First-principles data

With PBEsol on HSE06 geometries, we obtain for C(B) in zinc-blende boron nitride (charge 0, spin 1/2, about C3v symmetry, nucleus: B with 4 N at 1.55 to 1.60 Å, 2.56 Å from the atom with the most spin, mean of 6 alike) (remark: this charge is never the stable one) an isotropic ¹¹B hyperfine coupling constant of 3.57 MHz, an A_dip(¹¹B) (A∥ = A_iso + 2A_dip) of 1.02 MHz, a C_Q(¹¹B) of 0.47 MHz and a spin density integrated over the atom's Voronoi cell of 0.011 electrons.